Relaxed structures from a DFT study of these cases:
- C on O's site with added H near the interface of amorphous SiO2 on amorphous InGaZnO4
- C on O's site near the interface of amorphous SiO2 on amorphous InGaZnO4

They can include metastable forms and reference structures, such as a clean host or a free molecule. Learned potentials proposed many of the starting structures, and made any amorphous part.

A periodic cell (CGa20HIn20O149Si35Zn20, charge +4, net moment 1 μB), relaxed in r2SCAN:
246
Lattice="11 0 0 0 11 0 0 0 26.3236" pbc="T T T"
O 6.841 4.577 0.033
Si 9.239 10.112 0.124
O 4.595 10.303 0.143
O 7.549 10.011 0.199
O 6.679 1.932 0.42
Zn 8.842 2.145 0.4
O 1.461 7.491 0.446
Zn 0.392 5.806 0.491
Ga 6.172 0.195 0.647
O 9.72 0.54 0.61
O 4.593 3.768 0.553
O 2.042 2.546 0.676
In 5.319 5.839 0.849
O 1.922 10.395 0.768
O 9.495 6.042 0.993
O 6.523 7.535 1.134
O 9.905 9.023 1.166
Ga 0.776 8.76 1.728
Zn 2.961 3.913 1.863
In 8.502 7.559 1.861
O 9.108 3.275 1.986
In 1.772 1.029 2.088
O 1.036 4.809 2.17
O 5.912 10.906 2.445
Zn 4.525 9.45 2.529
O 4.249 5.45 2.639
O 2.7 8.434 2.677
Ga 10.668 3.694 2.79
Zn 7.806 2.548 3.088
O 10.953 7.611 3.119
O 0.628 10.286 3.122
O 3.084 2.583 3.345
O 5.989 2.918 3.269
O 3.317 10.979 3.334
O 0.449 2.116 3.392
O 8.09 8.639 3.61
Ga 5.514 4.617 3.746
Zn 3.647 7.022 3.687
Zn 7.352 10.387 3.657
O 6.949 5.78 3.834
Zn 0.799 6.024 3.793
In 4.866 1.291 3.927
Ga 2.179 9.674 3.955
O 8.466 1.015 4.104
O 5.018 8.353 4.238
O 10.253 4.609 4.442
In 10.505 0.566 4.453
Zn 6.769 7.582 4.818
In 9.882 8.32 4.778
O 2.363 6.222 4.922
Ga 2.31 2.179 4.969
O 6.119 10.975 5.155
In 8.298 5.087 5.286
O 4.784 4.662 5.433
O 1.212 0.908 5.7
O 2.262 9.202 5.66
O 3.939 1.788 5.82
O 7.302 3.33 5.805
O 8.528 7.062 5.832
O 9.824 10.127 5.787
Zn 4.947 9.456 5.897
In 7.557 1.169 6.111
O 1.654 3.717 6.062
O 0.129 7.185 6.101
Zn 10.648 3.868 6.22
Ga 3.163 5.11 6.226
Ga 1.839 7.66 6.558
Ga 5.657 3.709 6.826
H 1.676 3.25 6.917
O 6.186 8.187 6.9
C 9.606 2.228 6.991
In 1.937 10.659 7.296
O 9.318 4.961 7.354
O 3.16 6.598 7.365
O 4.068 10.27 7.394
O 6.017 1.951 7.548
Ga 9.921 6.849 7.481
Ga 4.409 1.05 7.571
O 3.86 4.029 7.677
O 6.437 5.154 7.781
Zn 9.852 10.215 7.75
O 7.772 10.885 7.887
Zn 5.255 6.759 7.973
Ga 7.412 8.963 8.029
O 9.462 2.175 8.174
O 9.172 8.401 8.198
O 1.604 8.731 8.213
O 2.806 1.453 8.488
O 0.31 0.102 8.58
Ga 7.89 4.451 8.662
O 0.341 6.353 8.701
Ga 2.762 3.281 8.896
O 0.897 3.489 8.881
Ga 6.907 1.078 9.267
In 2.307 7.115 9.429
O 4.464 7.581 9.523
O 5.127 0.555 9.627
Zn 0.198 1.749 9.638
Ga 10.867 4.892 9.639
O 7.146 3 9.679
O 6.921 8.919 9.8
O 9.018 5.022 9.996
Zn 0.91 9.634 10.031
In 4.913 9.497 10.069
O 3.604 3.133 10.534
Zn 5.487 3.758 10.629
O 6.231 5.607 10.748
O 3.244 5.736 10.668
O 7.749 0.514 10.805
In 3.263 1.049 10.831
O 2.997 10.013 10.848
O 10.335 10.213 10.98
O 1.373 8.034 11.151
In 8.425 9.474 11.153
O 1.262 1.385 11.27
O 9.94 2.314 11.336
O 0.567 4.962 11.337
Ga 4.761 6.6 11.319
Ga 7.977 5.743 11.433
Zn 2.435 4.336 11.635
In 7.922 2.347 11.825
O 8.884 7.277 11.807
Ga 10.731 0.694 12.066
O 4.874 8.368 12.079
O 5.798 2.455 12.162
Zn 10.585 3.777 12.544
In 0.267 6.869 12.456
O 7.802 4.358 12.634
In 2.758 8.919 12.78
O 3.508 1.268 12.963
O 4.622 5.588 13.101
O 7.626 9.441 13.114
Si 5.084 1.537 13.374
O 5.865 0.133 13.497
O 2.299 6.878 13.454
O 9.935 10.926 13.549
O 2.429 4.225 13.565
O 10.307 5.415 13.618
Ga 5.811 9.055 13.611
Zn 8.584 7.822 13.747
O 1.385 10.156 13.733
O 10.491 8.287 13.795
O 0.041 2.457 13.933
O 8.356 1.98 13.997
In 6.124 4.203 13.958
Si 3.211 5.638 13.989
Zn 7.819 0.114 14.137
In 2.194 2.257 14.297
Si 10.903 9.787 14.252
O 6.646 7.534 14.441
O 4.143 9.179 14.531
O 5.048 2.561 14.604
Si 9.677 2.402 14.899
Si 9.89 5.369 15.188
O 8.728 6.511 15.431
O 9.347 3.879 15.47
O 3.55 5.655 15.553
O 6.495 5.125 15.675
Si 7.076 6.592 15.714
O 10.457 9.879 15.818
O 9.965 1.435 16.142
O 0.177 5.69 16.079
Si 4.152 9.682 16.107
O 2.057 2.048 16.233
O 5.502 10.579 16.202
O 7.978 10.839 16.368
O 2.854 10.545 16.496
Si 9.611 10.951 16.681
O 4.401 3.689 17.081
Si 3.66 5.11 17.093
O 6.75 7.33 17.099
O 4.351 8.459 17.121
Si 6.579 0.194 17.231
Si 2.523 0.942 17.298
O 6.343 1.785 17.38
Si 0.636 5.563 17.625
O 2.149 4.994 17.664
Si 5.358 7.478 17.932
Si 5.01 2.517 17.998
O 4.548 6.09 18.024
O 3.867 1.369 18.108
O 0.588 7.058 18.244
O 9.901 10.763 18.235
O 1.333 0.734 18.358
O 10.601 4.602 18.416
O 6.553 10.499 18.682
Si 10.91 0.706 19.112
O 10.124 2.115 19.181
O 5.418 3.13 19.44
O 5.825 8.074 19.364
O 2.614 8.164 19.565
Si 10.352 3.625 19.684
Si 1.165 7.446 19.695
Si 5.923 9.618 19.896
O 4.388 9.989 20.269
O 3.145 4.075 20.358
O 1.35 6.083 20.537
O 0.183 8.463 20.479
O 0.141 0.101 20.578
O 0.667 3.561 20.606
O 9.104 4.153 20.601
Si 4.714 3.906 20.661
Si 3.339 8.893 20.825
O 5.284 5.412 20.884
Si 1.787 4.617 21.023
O 6.754 9.822 21.256
Si 0.605 9.77 21.356
O 4.024 7.717 21.734
O 2.198 9.686 21.654
O 4.908 3.069 22.032
Si 4.99 6.467 22.071
Si 8.795 4.031 22.181
O 7.505 3.115 22.464
O 6.433 7.057 22.468
O 1.926 4.703 22.629
O 6.082 0.9 22.839
O 10.875 9.785 22.783
Si 6.771 10.441 22.768
O 10.139 3.486 22.903
O 8.875 8.098 22.877
Si 6.093 2.495 22.956
O 8.518 5.465 22.955
O 8.353 10.673 23.093
Si 7.837 6.925 23.203
O 4.348 5.617 23.336
Si 9.438 9.528 23.417
Si 2.899 5.06 23.843
O 6.068 9.499 23.87
O 5.779 2.932 24.502
Si 10.511 3.465 24.47
O 2.285 6.317 24.694
O 0.659 2.366 24.76
O 2.927 3.698 24.758
O 7.558 6.934 24.829
O 2.742 9.089 25.028
O 9.658 9.516 25.018
O 2.891 0.92 25.136
O 10.823 4.934 25.139
O 9.048 3.182 25.182
Si 2.165 2.388 25.368
In 8.658 5.272 25.6
Si 2.676 7.569 25.634
In 6.148 8.448 25.566
Si 3.024 10.461 25.867
Si 5.911 3.248 26.069
O 4.233 7.306 26.125

A periodic cell (CGa20HIn20O149Si35Zn20, net moment 1 μB), relaxed in r2SCAN:
246
Lattice="11 0 0 0 11 0 0 0 26.3236" pbc="T T T"
O 6.815 4.584 0
O 7.46 9.977 0.099
Si 9.129 10.044 0.128
O 6.674 1.92 0.461
O 4.588 3.751 0.546
O 1.402 7.572 0.496
O 9.596 0.48 0.568
Zn 0.368 5.765 0.557
Zn 8.828 2.163 0.655
O 2.163 2.597 0.678
Ga 6.187 0.19 0.762
In 5.256 5.822 0.843
O 2.156 10.584 0.791
O 9.449 6.072 0.914
O 9.693 8.946 1.224
O 6.344 7.627 1.293
Ga 0.474 8.625 1.784
Zn 2.989 3.952 1.963
In 8.352 7.326 2.029
O 1.058 4.744 2.11
In 2.003 1.114 2.165
O 9.016 3.332 2.176
O 5.989 10.666 2.51
O 3.288 8.321 2.636
Zn 5.203 8.828 2.558
O 4.407 5.342 2.704
Ga 10.721 3.578 2.807
O 0.266 1.827 3.002
O 10.973 7.344 3.075
O 0.801 9.967 3.07
O 5.954 2.722 3.249
O 3.297 0.131 3.514
Zn 7.861 2.526 3.461
O 2.926 2.735 3.494
O 8.156 8.454 3.738
Ga 5.693 4.462 3.775
Zn 3.884 6.894 3.823
Ga 2.511 9.521 3.761
Zn 7.451 10.215 3.828
O 7.17 5.602 3.876
Zn 0.957 5.84 3.875
O 8.527 0.811 4.106
In 5.052 1.044 4.108
In 10.568 0.332 4.267
O 10.563 4.498 4.454
O 5.294 8.12 4.482
In 10.023 8.086 4.783
O 2.532 6.175 4.945
Zn 6.954 7.303 5.101
Ga 2.55 2.336 5.224
H 10.575 2.431 5.264
In 8.66 4.885 5.332
O 6.324 10.827 5.336
O 7.55 3.136 5.519
O 4.936 4.508 5.479
O 2.392 9.2 5.56
O 1.171 1.122 5.719
O 10.119 9.894 5.688
O 4.066 1.574 5.919
O 8.718 6.873 5.921
C 10.839 1.823 6.141
O 0.3 7.047 6.127
Zn 5.201 9.292 6.08
In 7.994 1.126 6.262
Ga 3.386 5.11 6.324
O 2.149 3.713 6.462
Ga 1.992 7.64 6.498
Zn 0.196 3.813 6.69
Ga 5.879 3.621 6.837
O 6.374 7.953 7.086
In 2.11 10.607 7.224
O 9.649 4.802 7.328
O 6.229 1.879 7.44
O 3.199 6.554 7.41
Ga 10.095 6.694 7.528
O 4.25 10.128 7.536
Zn 10.056 9.975 7.63
Ga 4.642 0.945 7.715
O 6.851 4.974 7.68
O 8.033 10.694 7.867
O 4.284 4.021 8.005
O 1.69 8.699 8.148
Ga 7.601 8.87 8.087
Zn 10.614 1.762 8.186
O 8.71 2.216 8.264
O 9.344 8.243 8.266
O 0.424 0.023 8.448
O 2.897 1.326 8.383
Zn 5.769 6.576 8.447
Ga 2.656 3.158 8.511
Ga 8.168 3.99 8.604
O 0.451 6.248 8.806
O 0.794 3.364 8.862
Ga 7.198 1.221 9.216
In 2.371 7.064 9.394
O 5.349 0.617 9.532
O 4.476 7.628 9.529
Ga 10.892 4.768 9.71
O 6.891 3.112 9.828
O 6.951 8.9 9.807
In 4.894 9.597 9.84
O 9.039 4.971 9.925
Zn 1.006 9.676 9.949
Zn 5.154 3.986 9.981
O 3.375 3.118 10.336
O 6.206 5.843 10.49
O 3.339 5.706 10.668
O 2.963 10.153 10.732
O 7.863 0.608 10.848
O 10.41 10.317 10.844
In 3.107 1.17 10.914
In 8.495 9.539 11.047
O 1.429 8.084 11.116
Ga 7.944 5.801 11.232
O 9.787 2.557 11.383
O 0.564 5.012 11.398
Ga 4.754 6.704 11.351
Zn 2.406 4.295 11.561
O 8.929 7.292 11.698
Ga 10.578 0.925 11.757
In 7.749 2.564 11.766
O 1.279 1.65 11.908
O 4.804 8.489 12.059
O 5.71 2.525 12.277
In 0.223 6.936 12.386
Zn 10.508 3.882 12.606
O 7.677 4.575 12.579
In 2.724 8.98 12.73
O 3.59 1.144 13.01
O 7.633 9.461 12.96
O 4.592 5.699 13.105
O 9.941 0.099 13.361
O 2.223 6.896 13.423
Si 5.102 1.549 13.469
O 2.46 4.183 13.498
Ga 5.778 9.195 13.546
O 5.924 0.144 13.563
Zn 8.539 7.847 13.625
O 10.222 5.554 13.651
O 10.432 8.434 13.669
Zn 7.912 0.215 13.775
O 1.387 10.224 13.759
In 6.017 4.208 13.886
Si 3.134 5.633 13.92
In 1.889 2.045 13.962
O 8.208 2.107 14.013
O 10.85 2.723 14.123
Si 10.843 9.94 14.111
O 6.587 7.722 14.432
O 4.073 9.251 14.501
O 5.126 2.527 14.731
Si 9.463 2.574 14.957
Si 9.749 5.475 15.191
O 8.638 6.67 15.419
O 9.076 4.05 15.523
O 3.417 5.683 15.514
O 6.375 5.261 15.557
Si 6.974 6.712 15.646
O 10.342 10.07 15.671
O 2.078 2.008 15.951
O 0.025 5.709 16.133
Si 4.041 9.722 16.068
O 9.727 1.589 16.209
O 5.355 10.653 16.231
O 7.874 10.825 16.422
O 2.721 10.518 16.527
Si 9.485 0.049 16.626
Si 3.561 5.139 17.032
Si 2.434 1.013 17.137
O 4.364 3.76 17.072
O 6.644 7.369 17.083
O 4.244 8.488 17.077
Si 6.486 0.229 17.207
O 6.284 1.822 17.402
O 2.059 4.965 17.646
Si 0.552 5.55 17.638
Si 4.926 2.547 17.949
Si 5.242 7.512 17.885
O 3.753 1.434 18.007
O 4.408 6.14 17.995
O 1.231 0.957 18.226
O 9.88 10.805 18.165
O 0.547 7.053 18.254
O 10.537 4.614 18.5
O 6.439 10.541 18.672
Si 10.867 0.755 19.042
O 10.03 2.125 19.281
O 5.697 8.105 19.333
O 5.309 3.105 19.433
O 2.567 8.207 19.569
Si 1.141 7.443 19.689
Si 10.273 3.639 19.762
Si 5.846 9.642 19.869
O 4.331 10.031 20.323
O 3.047 3.962 20.434
O 0.18 0.07 20.468
O 1.376 6.077 20.508
O 0.137 8.425 20.495
O 0.573 3.588 20.704
Si 4.632 3.861 20.674
O 9.046 4.185 20.706
Si 3.292 8.912 20.843
O 5.136 5.395 20.857
Si 1.731 4.618 21.071
O 6.742 9.829 21.194
Si 0.549 9.763 21.329
O 3.995 7.734 21.725
O 2.133 9.667 21.684
O 4.902 3.054 22.049
Si 4.936 6.463 22.052
Si 8.754 4.007 22.29
O 6.432 6.962 22.37
O 7.479 3.061 22.519
O 1.86 4.803 22.663
O 10.772 9.807 22.728
Si 6.711 10.385 22.732
O 6.031 0.852 22.832
O 8.834 8.039 22.916
Si 6.056 2.446 22.993
O 10.085 3.447 23.008
O 8.446 5.425 23.11
O 8.28 10.613 23.122
O 4.295 5.672 23.343
Si 7.742 6.917 23.268
Si 9.382 9.485 23.445
O 6.005 9.348 23.72
Si 2.835 5.166 23.881
O 5.758 2.878 24.53
Si 10.516 3.438 24.574
O 2.223 6.442 24.699
O 0.712 2.383 24.797
O 2.913 3.803 24.763
O 7.4 6.96 24.869
O 2.979 1.018 25.04
O 9.649 9.451 25.035
O 10.833 4.941 25.147
O 2.737 9.176 25.055
O 9.1 3.136 25.348
Si 2.23 2.447 25.391
In 8.628 5.256 25.568
In 5.997 8.538 25.575
Si 2.622 7.672 25.686
Si 3.125 10.58 25.839
Si 5.911 3.219 26.102
O 4.183 7.321 26.116
O 4.741 10.383 26.227

A periodic cell (CGa20HIn20O149Si35Zn20, net moment 1 μB), relaxed in r2SCAN:
246
Lattice="11 0 0 0 11 0 0 0 26.3236" pbc="T T T"
Si 9.285 10.139 0.1
O 7.594 10.057 0.172
O 9.765 0.602 0.433
O 6.711 1.978 0.409
O 1.496 7.553 0.486
Zn 8.848 2.203 0.569
O 4.61 3.824 0.556
Zn 0.447 5.831 0.551
Ga 6.23 0.244 0.685
O 2.131 2.61 0.716
O 2.114 10.533 0.82
In 5.358 5.873 0.937
O 9.552 6.105 0.974
O 6.62 7.532 1.128
O 9.949 9.088 1.173
In 8.591 7.586 1.937
Ga 0.808 8.738 1.881
Zn 2.973 3.966 1.998
O 9.014 3.403 2.067
In 1.866 1.104 2.181
O 1.048 4.842 2.198
O 5.912 10.893 2.443
O 4.263 5.479 2.694
Zn 4.54 9.465 2.686
Ga 10.637 3.746 2.82
O 2.631 8.491 2.8
O 5.886 2.957 3.116
O 10.863 7.567 3.124
O 0.347 2.101 3.241
O 0.646 10.283 3.153
Zn 7.757 2.672 3.289
O 3.401 10.995 3.392
O 3.043 2.587 3.454
O 8.083 8.655 3.643
Zn 3.634 7.049 3.741
Zn 7.359 10.407 3.679
Ga 5.555 4.622 3.829
O 8.483 0.993 3.943
O 6.99 5.789 3.874
Zn 0.749 6.011 3.929
In 4.914 1.336 4.002
Ga 2.18 9.816 4.093
O 5.046 8.347 4.275
In 10.5 0.637 4.444
O 10.303 4.648 4.46
In 9.874 8.359 4.814
Zn 6.788 7.548 4.86
O 2.346 6.319 4.976
O 6.179 0.004 5.204
Ga 2.391 2.293 5.193
In 8.377 5.069 5.367
O 1.382 0.774 5.539
O 7.146 3.361 5.488
O 4.71 4.695 5.458
O 2.496 9.226 5.747
O 9.913 10.161 5.786
O 4.055 1.81 5.926
O 8.551 7.093 5.866
Zn 4.997 9.448 5.958
In 7.721 1.23 6.103
O 1.707 3.748 6.104
O 0.157 7.316 6.149
Zn 10.745 3.637 6.281
Ga 3.058 5.051 6.271
Ga 1.906 7.669 6.541
Ga 5.635 3.673 6.777
C 9.585 2.111 6.875
O 6.172 8.081 6.927
H 10.308 1.314 7.06
O 9.434 5.008 7.31
In 1.945 10.691 7.334
O 3.103 6.539 7.422
O 6.14 1.958 7.538
Ga 9.942 6.853 7.492
O 4.21 10.225 7.565
Ga 4.521 1.044 7.679
O 6.586 4.995 7.748
Zn 9.794 10.243 7.745
O 3.924 4.032 7.772
O 7.762 10.791 7.921
Zn 5.356 6.579 8.042
Ga 7.404 8.9 8.026
O 9.06 2.454 8.239
O 1.655 8.778 8.248
O 9.181 8.392 8.271
O 2.805 1.369 8.451
Ga 8.079 4.109 8.537
O 0.258 0.15 8.627
Ga 2.607 3.196 8.699
O 0.341 6.395 8.768
O 0.797 3.427 9.002
Ga 6.989 1.097 9.221
Zn 10.618 1.848 9.375
In 2.308 7.073 9.422
O 4.468 7.531 9.5
O 5.161 0.647 9.641
Ga 10.84 4.899 9.63
In 4.788 9.549 9.741
O 7.035 2.985 9.798
O 6.829 8.882 9.78
O 9 4.925 9.946
Zn 0.933 9.627 9.992
O 3.475 3.125 10.429
Zn 5.358 3.749 10.504
O 7.818 0.502 10.779
O 6.171 5.595 10.768
O 3.208 5.77 10.765
O 2.943 10.08 10.763
In 3.223 1.101 10.902
In 8.431 9.43 11
O 10.38 10.182 11.001
O 1.393 8.046 11.171
O 9.932 2.287 11.263
Ga 7.954 5.709 11.298
Ga 4.745 6.638 11.325
O 0.493 4.984 11.365
Zn 2.349 4.29 11.571
In 7.873 2.38 11.745
O 8.892 7.231 11.725
O 1.365 1.523 11.921
Ga 10.716 0.709 11.99
O 4.811 8.399 12.064
O 5.781 2.505 12.204
Zn 10.442 3.828 12.525
In 0.268 6.868 12.452
O 7.891 4.376 12.598
In 2.757 8.902 12.729
O 3.659 1.155 13.009
O 7.647 9.407 12.961
O 4.623 5.6 13.135
Si 5.178 1.531 13.437
O 5.969 0.116 13.527
O 2.448 4.153 13.512
O 2.263 6.843 13.468
Ga 5.808 9.118 13.517
O 9.974 10.977 13.542
Zn 8.557 7.797 13.636
O 10.265 5.471 13.665
O 10.449 8.31 13.777
O 1.411 10.102 13.795
Zn 7.925 0.094 13.912
In 6.146 4.202 13.877
Si 3.176 5.576 13.949
O 8.27 2 13.98
In 1.965 2.061 13.953
O 10.865 2.625 13.996
Si 10.898 9.795 14.237
O 6.653 7.658 14.453
O 4.142 9.204 14.5
O 5.259 2.518 14.684
Si 9.529 2.479 14.919
Si 9.81 5.394 15.207
O 9.158 3.947 15.513
O 3.457 5.638 15.539
O 8.698 6.579 15.461
O 6.436 5.207 15.584
Si 7.043 6.657 15.678
O 10.435 9.93 15.804
O 2.135 1.978 15.938
O 0.1 5.635 16.128
Si 4.118 9.68 16.064
O 9.84 1.493 16.158
O 5.434 10.613 16.222
O 7.942 10.796 16.407
O 2.797 10.485 16.503
Si 9.561 10.982 16.661
Si 2.494 0.973 17.118
O 4.416 3.717 17.066
Si 3.62 5.102 17.056
O 6.713 7.325 17.106
O 4.32 8.455 17.087
Si 6.55 0.19 17.214
O 6.338 1.782 17.405
Si 0.614 5.521 17.642
O 2.122 4.939 17.679
Si 5.309 7.477 17.905
O 3.805 1.396 17.998
Si 4.979 2.511 17.952
O 4.479 6.101 18.009
O 1.275 0.894 18.181
O 0.594 7.032 18.238
O 9.9 10.789 18.215
O 10.592 4.596 18.495
O 6.511 10.5 18.676
Si 10.935 0.735 19.045
O 10.113 2.111 19.253
O 5.768 8.075 19.349
O 5.354 3.082 19.429
O 2.614 8.158 19.56
Si 1.169 7.432 19.682
Si 10.345 3.616 19.757
Si 5.897 9.618 19.882
O 4.367 9.992 20.288
O 3.123 4.042 20.414
O 0.287 0.086 20.472
O 1.356 6.078 20.532
O 0.181 8.451 20.459
O 0.655 3.568 20.689
Si 4.7 3.866 20.668
O 9.096 4.132 20.671
Si 3.347 8.864 20.829
O 5.275 5.372 20.866
Si 1.783 4.628 21.075
O 6.747 9.831 21.228
Si 0.623 9.762 21.322
O 4.05 7.688 21.708
O 2.2 9.622 21.68
O 4.932 3.031 22.03
Si 5.022 6.441 22.055
Si 8.804 4.013 22.259
O 6.483 7.012 22.392
O 7.513 3.089 22.521
O 1.931 4.791 22.666
O 10.848 9.832 22.717
O 8.9 8.088 22.835
Si 6.773 10.411 22.762
O 6.081 0.871 22.872
Si 6.092 2.47 23
O 10.143 3.468 22.98
O 8.534 5.463 22.983
O 8.356 10.662 23.065
Si 7.85 6.931 23.209
O 4.379 5.624 23.328
Si 9.441 9.52 23.402
O 6.119 9.396 23.81
Si 2.916 5.139 23.883
O 5.755 2.931 24.518
Si 10.546 3.498 24.553
O 2.345 6.433 24.692
O 0.718 2.418 24.807
O 2.947 3.78 24.777
O 7.567 6.969 24.814
O 9.674 9.48 24.992
O 2.963 1.011 25.109
O 10.883 4.987 25.146
O 2.777 9.171 25.064
O 9.107 3.224 25.293
Si 2.225 2.456 25.423
In 8.681 5.318 25.646
In 6.169 8.511 25.628
Si 2.714 7.658 25.693
Si 3.126 10.562 25.874
Si 5.92 3.287 26.089
O 4.262 7.366 26.19
O 6.843 4.628 26.305
O 4.737 10.377 26.294

A periodic cell (CGa20HIn20O149Si35Zn20, charge +3), relaxed in r2SCAN:
246
Lattice="11 0 0 0 11 0 0 0 26.3236" pbc="T T T"
O 4.653 10.39 0.032
O 6.841 4.64 0.072
O 7.474 10.042 0.073
Si 9.147 10.128 0.069
O 6.663 1.973 0.431
Zn 0.404 5.905 0.438
O 9.636 0.562 0.498
Zn 8.839 2.214 0.471
O 4.582 3.85 0.514
O 1.453 7.632 0.492
Ga 6.175 0.239 0.714
O 2.17 2.53 0.701
O 1.974 10.455 0.768
In 5.32 5.891 0.899
O 9.485 6.173 0.951
O 9.762 9.092 1.208
O 6.39 7.727 1.322
Ga 0.633 8.957 1.636
Zn 3.09 3.902 1.91
O 9.105 3.376 2.016
O 1.156 4.829 1.993
In 8.427 7.53 1.98
In 1.971 1.082 2.193
Zn 5.139 9.006 2.532
O 6.098 10.762 2.49
Ga 10.759 3.735 2.704
O 4.458 5.395 2.728
O 3.27 8.35 2.674
Zn 7.867 2.454 3.097
O 6.009 2.835 3.067
O 0.145 7.701 3.061
O 0.841 10.261 3.067
O 0.425 2.102 3.216
O 3.444 0.063 3.386
O 3.134 2.658 3.451
Zn 1.146 6.125 3.468
Ga 5.742 4.502 3.831
O 7.155 5.767 3.846
O 8.237 8.525 3.811
Ga 2.485 9.573 3.781
Zn 7.545 10.342 3.799
Zn 3.983 6.944 3.857
In 5.008 1.247 4.001
O 8.658 0.96 4.051
O 10.438 4.867 4.19
In 10.708 0.547 4.418
O 5.348 8.249 4.445
In 10.105 8.211 4.794
O 2.474 6.323 4.891
Zn 6.992 7.405 5.118
O 6.345 0.032 5.248
Ga 2.506 2.379 5.176
In 8.506 4.871 5.179
O 7.084 3.331 5.42
O 4.9 4.839 5.458
O 2.124 9.238 5.518
O 1.364 1.024 5.661
O 10.072 10.046 5.758
O 4.221 1.985 5.909
Zn 0.322 4.819 5.95
Zn 5.231 9.443 5.971
In 7.817 1.355 6.132
O 8.779 6.79 6.087
O 0.278 6.976 6.132
O 1.921 3.852 6.168
Ga 3.275 5.139 6.283
Ga 1.981 7.687 6.435
O 9.665 3.961 6.729
Ga 5.643 3.629 6.754
H 10.562 2.144 6.995
C 9.558 2.579 7.05
O 6.381 8.068 7.053
O 4.107 10.283 7.229
In 1.966 10.697 7.208
O 3.111 6.608 7.394
Ga 4.571 1.005 7.632
O 6.206 1.954 7.601
Ga 10.036 7.068 7.558
O 6.695 4.934 7.745
Zn 9.874 10.366 7.69
O 4.04 4.107 7.813
O 7.87 10.863 7.943
O 1.579 8.757 8.146
Ga 7.508 9 8.153
Zn 5.638 6.549 8.279
O 9.309 8.547 8.308
O 2.88 1.388 8.409
O 9.122 2.547 8.407
O 0.332 0.214 8.566
Ga 2.676 3.215 8.649
O 0.277 6.249 8.652
Ga 7.874 3.963 8.766
O 0.872 3.41 9.059
Ga 6.966 1.018 9.286
In 2.333 7.115 9.364
Zn 10.733 1.821 9.484
O 4.51 7.535 9.512
O 5.17 0.469 9.55
Ga 10.806 4.815 9.64
O 8.942 5.058 9.79
O 6.945 2.881 9.936
O 6.95 8.862 9.888
Zn 0.91 9.646 9.95
In 4.915 9.46 10.106
O 3.465 3.105 10.425
Zn 5.302 3.726 10.647
O 6.149 5.594 10.694
O 3.15 5.753 10.703
O 2.943 10.058 10.799
O 7.75 0.445 10.86
In 3.147 1.09 10.862
O 10.395 10.288 10.962
O 1.345 8.039 11.089
In 8.496 9.454 11.191
O 9.87 2.308 11.274
Ga 7.932 5.727 11.295
O 0.406 4.988 11.361
Ga 4.686 6.564 11.367
Zn 2.266 4.267 11.523
O 8.868 7.236 11.751
O 1.327 1.593 11.863
In 7.836 2.281 11.873
Ga 10.697 0.764 12.062
O 4.806 8.374 12.074
O 5.74 2.502 12.263
In 0.252 6.876 12.441
Zn 10.33 3.868 12.56
O 7.874 4.361 12.554
In 2.7 8.932 12.765
O 3.593 1.132 12.976
O 4.596 5.548 13.091
O 7.632 9.385 13.111
O 2.264 6.853 13.407
O 5.916 0.094 13.501
Si 5.098 1.494 13.457
O 2.387 4.167 13.466
O 9.875 10.966 13.525
Ga 5.775 9.081 13.595
O 10.229 5.507 13.673
Zn 8.537 7.744 13.708
O 10.434 8.325 13.743
O 1.333 10.167 13.75
O 10.8 2.581 13.948
In 6.129 4.135 13.942
Si 3.144 5.565 13.925
O 8.195 2.003 14.044
In 1.938 2.089 13.956
Zn 7.824 0.07 14.144
Si 10.835 9.815 14.232
O 6.543 7.552 14.43
O 4.079 9.204 14.5
O 5.155 2.476 14.708
Si 9.5 2.482 14.938
Si 9.785 5.42 15.224
O 9.156 3.96 15.506
O 3.434 5.627 15.505
O 8.64 6.586 15.453
O 6.431 5.144 15.625
Si 6.976 6.622 15.696
O 10.371 9.932 15.796
O 2.057 2.007 15.934
O 0.068 5.691 16.128
Si 4.055 9.699 16.076
O 9.824 1.496 16.162
O 5.395 10.611 16.189
O 7.891 10.834 16.362
O 2.736 10.52 16.474
Si 9.521 10.992 16.675
Si 3.568 5.108 17.045
Si 2.419 0.999 17.12
O 4.367 3.726 17.056
O 6.641 7.33 17.095
O 4.26 8.481 17.095
Si 6.487 0.203 17.211
O 6.27 1.789 17.405
O 2.07 4.947 17.653
Si 0.573 5.554 17.651
Si 5.245 7.493 17.915
O 3.736 1.41 17.992
Si 4.912 2.524 17.962
O 4.417 6.116 17.99
O 1.189 0.914 18.168
O 0.57 7.061 18.244
O 9.821 10.815 18.23
O 10.534 4.63 18.48
O 6.47 10.489 18.652
Si 10.859 0.775 19.058
O 10.033 2.153 19.258
O 5.283 3.098 19.436
O 5.715 8.086 19.353
O 2.575 8.195 19.571
Si 1.133 7.464 19.692
Si 10.278 3.664 19.753
Si 5.856 9.63 19.882
O 4.337 10.02 20.304
O 3.056 4.045 20.442
O 0.213 0.125 20.482
O 1.322 6.109 20.545
O 0.134 8.481 20.456
O 0.587 3.602 20.682
Si 4.635 3.889 20.676
O 9.048 4.227 20.679
Si 3.294 8.909 20.843
O 5.191 5.405 20.866
Si 1.717 4.65 21.084
O 6.73 9.862 21.214
Si 0.564 9.795 21.317
O 3.984 7.728 21.734
O 2.142 9.674 21.682
O 4.891 3.077 22.051
Si 4.936 6.466 22.058
Si 8.754 4.054 22.259
O 6.404 7.014 22.421
O 7.487 3.098 22.489
O 1.842 4.803 22.687
O 10.775 9.838 22.712
Si 6.702 10.435 22.747
O 6.037 0.904 22.872
O 8.828 8.072 22.902
Si 6.067 2.501 22.984
O 10.11 3.509 22.956
O 8.439 5.46 23.101
O 8.274 10.645 23.136
O 4.293 5.652 23.342
Si 7.747 6.945 23.26
Si 9.385 9.517 23.415
O 5.971 9.426 23.756
Si 2.855 5.106 23.887
O 5.786 2.983 24.52
Si 10.496 3.514 24.523
O 2.91 3.721 24.749
O 2.271 6.345 24.799
O 0.644 2.431 24.852
O 7.426 7.005 24.88
O 2.775 9.13 25.026
O 9.662 9.475 25.011
O 2.873 0.948 25.077
O 10.796 5.013 25.129
O 9.038 3.244 25.239
Si 2.178 2.411 25.398
In 8.635 5.338 25.594
In 6.024 8.564 25.563
Si 2.679 7.639 25.686
Si 3.052 10.519 25.854
Si 5.914 3.299 26.089
O 4.246 7.344 26.138
